Computed values

With PBEsol, we obtain for the (11-20) surface of ZrV3C4 (R-3m) (7.5 Å film) a work function of 3.87 eV.

With r2SCAN+rVV10, we obtain for Ni substituting for Fe (Ni(Fe)) in trigonal Sr3TiFe2O9 (P-3m1) (substituted fraction x = 1/6) a substitution energy of 1.93 eV.

With r²SCAN, we obtain for a (001) thin film of RhAsTe (approximately 12 Å thick, with P on the outermost As sites) an ionization energy of 4.91 eV.

Calculations on Sn substituting for S (Sn(S)) in luzonite Cu3AsS4 (substituted fraction x = 1/16) with r²SCAN yield a density of states within about 0.4 eV of the Fermi level of 0.265 states/eV per atom.

Calculations on Ag substituting for Pt (Ag(Pt)) in tetragonal MgPt2Ga (P4/mmm) (substituted fraction x = 1/16) with PET-OMat-S (machine-learned potential) yield a substitution energy of 1.41 eV.

Calculations on Ag substituting for Pt (Ag(Pt)) in filled skutterudite BaPt4Ge12 (substituted fraction x = 1/8) with HISS yield a density of states within about 0.4 eV of the Fermi level of 0.374 states/eV per atom.

Calculations on BiSbSe2Te (P21/m) with rVV10 (remark: doubtful: the gap is so narrow that the bands may be inverted) yield a mean electron effective mass of 0.11 m_e.

With r2SCAN+rVV10, we obtain for monoclinic Hf2TiS5Se (Cm) a hole mass (harmonic mean over directions) of 0.399 m_e.

With PBEsol, we obtain for a neutral N vacancy defect (v(N)) (site 1 of 5) in monoclinic Al2B4N5As (Cm) (calculated in a cell of 24 atoms) a density of states within about 0.4 eV of the Fermi level of 0.090 states/eV per atom.

Calculations on a neutral Rb vacancy (6-fold site) in Rb3RhF6 (P-1) (30-atom cell) with GAM yield a net spin moment of the cell of 1 μB and a largest spin moment on one atom of 0.281 μB.

Calculations on Bi substituting for Sn (Bi(Sn)) (site 1 of 3) in orthorhombic PdSn5 (Fmmm) (substituted fraction x = 1/20) with AM05 (remark: doubtful: it includes the strain energy of another functional's geometry) yield a substitution energy of 0.05 eV.

Calculations on the (11-20) facet of rhombohedral Ti4CuAl3 (R3m) (d_slab = 7.1 Å) with r²SCAN yield a mean distance to the nearest neighbour of 2.654 Å, a distance between the film's outermost nuclei of 5.777 Å and a shortest distance between two atoms of 2.369 Å.

With r2SCAN+rVV10, we obtain for N substituting for O (N(O)) (site 4 of 4) in triclinic NaFeSO4F (P-1) (substituted fraction x = 1/16) a substitution energy of 3.08 eV.

Calculations on AlB2-type TaB2 with optB86b-vdW yield a density of states within about 0.4 eV of the Fermi level of 0.319 states/eV per atom.

Calculations on the (11-20) facet of hexagonal Ca3SeC3 (P-6m2) (d_slab = 10.1 Å) with sX-LDA yield an electron affinity of 2.83 eV.

Calculations on the (010) facet of monoclinic CoNiCu4 (Cm) (d_slab = 7.4 Å) with HSE06 yield a calculated band gap of 0.00 eV.